Compound	Symmetry	Case	Functional	Remark	Result
m-hafnium(IV) oxide	-	fluorine incorporated on the oxygen sublattice complexed with silicon incorporated on the hafnium sublattice, net charge +1, at the O lattice position having 3 Hf atoms 2.04 to 2.14 Å away	r²SCAN	-	Bader charge of one O atom 1.9 Å from the defect center -1.41 e; Bader charge of one O atom 2.0 Å from the defect center -1.45 e; Bader charge of one O atom 2.1 Å from the defect center -1.46 e; Bader charge of one O atom 2.3 Å from the defect center -1.46 e; Bader charge of one O atom 2.6 Å from the defect center -1.27 e; Bader charge of one O atom 3.0 Å from the defect center -1.48 e
gaseous WOCl4(PMe3)	-	name: tetrachlorooxo(trimethylphosphine)tungsten	binary-encounter-Bethe (BEB) theory on Hartree-Fock orbitals with an ωB97M-V threshold	not checked against measurements; Hartree-Fock's electronic state may differ from DFT's	Maxwellian electron-impact ionization rate coefficient at Te = 2 eV 4.5e-16 m³/s; Maxwellian electron-impact ionization rate coefficient at Te = 3 eV 4.3e-15 m³/s; Maxwellian electron-impact ionization rate coefficient at Te = 5 eV 3.2e-14 m³/s; Maxwellian electron-impact ionization rate coefficient at Te = 10 eV 1.8e-13 m³/s
gallium monoarsenide	F-43m	glide on (111) with slip vector 1/6[11-2], slip between the narrowly spaced planes (glide set), 2×10²⁰ conduction electrons per cubic centimetre	PBEsol on r²SCAN geometries	not checked against measurements	unstable stacking-fault energy, relaxed only along the normal 1300 mJ/m²; generalized stacking fault energy (GSFE) at the end of the slip path, relaxed only normal to the fault plane 48.5 mJ/m²
amorphous SiO2 with 4.1 Si-CH3 per nm²	-	reaction HfCp(NMe2)3 → Hf(C5H5)(NMe2)2* + NMe2* (opening one of the surface's Si-O bonds; HfCp(NMe2)3 = (cyclopentadienyl)tris(dimethylamido)hafnium), 1.45 nm² cell, gas at 10 Pa	transition-state theory on r²SCAN+rVV10	this method missed its lab check on sticking probabilities; an unconfirmed saddle; may include the release of crowding strain; one patch of a glass that a learned potential made; the product can fall back, so it assumes a further step that takes 1 s; the slab may have a lower form; with estimated vibrations	log10 of the net rate per site in s⁻¹ at 150 °C, for this reaction in the absence of competing ones -12.6; log10 of the net rate per site in s⁻¹ at 250 °C, for this reaction in the absence of competing ones -13.3; log10 of the net rate per site in s⁻¹ at 350 °C, for this reaction in the absence of competing ones -13.7; log10 of the net rate per site in s⁻¹ at 450 °C, for this reaction in the absence of competing ones -14.0
cyclopentadiene (C5H6) on the mixed Si/Ti termination of Ti5Si3(0001)	-	-	detailed balance with unit sticking on RPBE//rev-vdW-DF2	the same calculation in rev-vdW-DF2 missed its lab check on binding energies; its magnetic state may differ from rev-vdW-DF2's; the program warned about an electronic state	log10 of the thermal desorption rate constant k_des in s⁻¹ at 200 °C 9.9; log10 of the thermal desorption rate constant k_des in s⁻¹ at 300 °C 11.3; log10 of the thermal desorption rate constant k_des in s⁻¹ at 400 °C 12.2
the gas-phase reaction MnCp(CO)2(NMe3) → MnCp(CO)2 + NMe3	-	-	a collision-limit estimate on PBE0-D3(BJ)	not checked against measurements; a ground state's spin is unsure	log₁₀ of the upper-bound high-pressure-limit rate coefficient in s⁻¹ at 200 °C 10.2; log₁₀ of the upper-bound high-pressure-limit rate coefficient in s⁻¹ at 300 °C 12.0
amorphous indium gallium zinc oxide with an atomic ratio of In:Ga:Zn = 1:1:2	-	O atom (neighbours Ga at 1.87 Å (which has 4 O), Zn at 1.91 Å (5 O), In at 2.13 Å (4 O), Zn at 2.16 Å (3 O); 2.5 Å from the defect) at interstitial H (charge -1; as H on metal; nearest metals Zn at 1.7 Å, Zn at 1.9 Å, In at 2.2 Å, Zn at 2.7 Å and Ga at 3.5 Å)	HSE06 on r²SCAN geometries	such values missed their lab check; a learned potential made the glass; usually not the lowest form at this charge	C_Q (e²qQ/h) of ¹⁷O 3.12 MHz; asymmetry parameter η of the electric field gradient tensor 0.36
reaction of adsorbed Ti(CH3)Cl3 with adsorbed AlCl3 to give adsorbed Ti(CH3)Cl2 and adsorbed AlCl4 on Al-terminated γ-TiAl(110)	-	-	harmonic transition-state theory on r²SCAN+rVV10//rev-vdW-DF2	the same calculation in rev-vdW-DF2 missed its lab check on barriers; the energy of spin polarization is rev-vdW-DF2's; the slab's lower magnetic state isn't used; further bonds break past the saddle	common logarithm of the rate constant of the back reaction in s⁻¹ per site, at 300 °C and unit coverages 12.6
CH3C(CH3)O adsorbed on the N/Ti-terminated TiN(100) surface	-	-	rev-vdW-DF2	this method missed its lab check	adsorption energy, with more negative values meaning stronger binding -0.96 eV; formation energy E_f with respect to gaseous CH4, H2O and H2 1.91 eV
polar orthorhombic (Pca21) HfO2 with Nb on 12.5% of the cation sites and N on 6.25% of the anion sites	-	no applied stress, random alloy modelled by one Hf28Nb4O60N4 SQS, single-domain, axis convention: 1 the longest axis, 3 parallel to P on the fluorite-referenced branch	HSE	not checked against measurements	piezoelectric charge coefficient (d33) -1.0 pm/V; piezoelectric charge coefficient (d31) -5.3 pm/V; piezoelectric charge coefficient (d32) -1.6 pm/V; piezoelectric charge coefficient (d15) -5.2 pm/V; piezoelectric charge coefficient (d24) 6.2 pm/V; effective piezoelectric coefficient d33,f of a clamped film along c -2.78 pm/V
Ru(0001), with a quarter layer of O in hcp hollows (2×2)	-	Xe atom (bonded to Ru of the surface) of reacted XeF2 (split into Xe (on Ru) and 2 × F (on Ru)), coverage 0.99 per nm²	r²SCAN+rVV10	other products may be lower	Xe–Ru(surf) bond length 2.96 angstrom; vertical distance above the highest heavy atom of the adsorbate-free surface 1.8 angstrom
gaseous FeCp	-	name: (cyclopentadienyl)iron	B2GP-PLYP-D3(BJ)//ωB97X-D3(BJ)	a ground state's spin is unsure	electronic energy difference E(quartet) − E(sextet) 0.15 eV
AlN(10-10), with one OH on each top Al and one H on each top N, after adsorbing 8.6 HF per nm²	-	0.93 nm² cell	r²SCAN+rVV10	a rebuilt layer, which a real surface needn't reach; the starting surface has a lower form	pre-modification mean Bader charge, lifted surface Al bonded to 4 added F 2.52 e; average Bader charge after modification on lifted surface Al bonded to 4 added F 2.62 e
surface reaction CCH2CHC* + O* ⟶ CCHCHC* + OH* on the Ir(111) slab	-	-	harmonic transition-state theory on r²SCAN+rVV10//rev-vdW-DF2	the same calculation in rev-vdW-DF2 missed its lab check on barriers	log₁₀(k1/s⁻¹), forward step, per site with θ = 1 for each adsorbed reactant, T = 200 °C -2.4; log₁₀(k1/s⁻¹), forward step, per site with θ = 1 for each adsorbed reactant, T = 300 °C 0.4; log₁₀(k1/s⁻¹), forward step, per site with θ = 1 for each adsorbed reactant, T = 400 °C 2.3; common logarithm of the rate constant of the back reaction in s⁻¹ per site, at 300 °C and unit coverages 0.5
am-Ga2O3	-	O atom (neighbours Ga at 1.89 Å (which has 4 O), Ga at 1.93 Å (4 O), Ga at 2.00 Å (5 O); 2.53 Å from the defect) at an O vacancy (charge +1; the missing O was bonded to 3 Ga; nearest metals Ga at 1.8 Å, Ga at 1.8 Å, Ga at 2.8 Å, Ga at 3.1 Å and Ga at 3.6 Å)	r²SCAN	a learned potential made the glass; this form is never the stable one in HSE06	l = 0 component of the spin population in the atom's PAW augmentation sphere 0.012 electrons; l = 1 projected spin population in the atom's PAW augmentation sphere 0.083 electrons
isolated neutral F–Ir atom pair	-	lowest-energy spin-unrestricted solution found	scalar-relativistic r²SCAN	-	⟨S²⟩(R = 0.5 Å) 2.02; ⟨S²⟩(R = 0.6 Å) 2.04; ⟨S²⟩(R = 0.7 Å) 2.03; ⟨S²⟩(R = 0.8 Å) 2.01; ⟨S²⟩(R = 0.9 Å) 2.00; ⟨S²⟩(R = 1 Å) 2.01
H adsorbed on clean Mo(110), coverage 28.6 nm⁻²	-	reaction 1/2 H2(g) → H(surface), 0.84 nm² supercell	r²SCAN+rVV10	this method missed its lab check; a rebuilt layer, which a real surface needn't reach	avg. reaction energy, zero to current coverage -0.36 eV; mean energy change of the reaction on going from 21.5 nm⁻² to this coverage 0.19 eV
XeF2 on fluorinated wurtzite ZnO(10-10) with 11.9 F/nm²	-	associative (non-dissociative) adsorption at 0.75 nm⁻²	r²SCAN+rVV10	the surface is metastable, as it has a lower form; at best metastable, as a reacted form is lower in r2SCAN+rVV10	minimum F-Zn distance between adsorbate F and surface Zn 2.17 angstrom; largest change in xenon-fluorine bond length on adsorption 0.098 angstrom
t-zirconium(IV) oxide	-	silicon incorporated on the zirconium sublattice	r²SCAN	this charge state isn't settled	silicon Bader net charge at a total defect charge of +4 3.32 e; silicon Bader net charge at a total defect charge of +3 3.33 e; silicon Bader net charge at a total defect charge of 0 3.30 e
(In, Mo) co-doped anatase TiO2 (2 In_Ti + 1 Mo_Ti in 8 f.u.)	-	most favorable arrangement found, P1 symmetry, no external stress	LDA	not checked against measurements	calculated Eg 2.16 eV
vacancy-compensated Cr-doped Hf0.5Zr0.5O2 (monoclinic, P21/c) with 12.5% Cr on cation sites and 3.12% vacancies on O sites	-	σ = 0, single SQS configuration, Hf14Zr14Cr4O62	r²SCAN+rVV10	-	effective coordination number around O 3.4; average length of bonds to O 2.109 angstrom
dissociative electron ionisation of an isolated WCl2Br2 molecule giving neutral WClBr2, Cl⁺ and 2 outgoing electrons	-	-	B2GP-PLYP-D3(BJ)//ωB97X-D3(BJ)	not checked against measurements	thermochemical threshold at 0 K 16.86 eV
the reaction HN(CH3)2* → N(CH3)2* + H* on Si-terminated HfSi(210) (axes b < c < a)	-	-	optB88-vdW//rev-vdW-DF2	the same calculation in rev-vdW-DF2 missed its lab check	intrinsic activation energy of the surface step, from the adsorbed reactant 1.12 eV; saddle-point energy with respect to the gaseous reactant -0.48 eV
Pt(001)/P4mm-PbTiO3(001)/Pt(001) junction in short circuit	-	16 cation planes thick, ending in TiO2 below and PbO above, fcc Pt strained to fit the film, abrupt single-domain model, polarized toward the top interface	LDA on r²SCAN+rVV10 geometries	the same calculation in HSE06 missed its lab check	n-type Schottky barrier with polarisation pointing away from the interface 0.75 eV; conduction-band offset from the electrode Fermi level (P toward the interface) 0.69 eV; hole barrier Φh at the interface with negative bound polarization charge 0.90 eV; Φp (P pointing toward the interface) 0.96 eV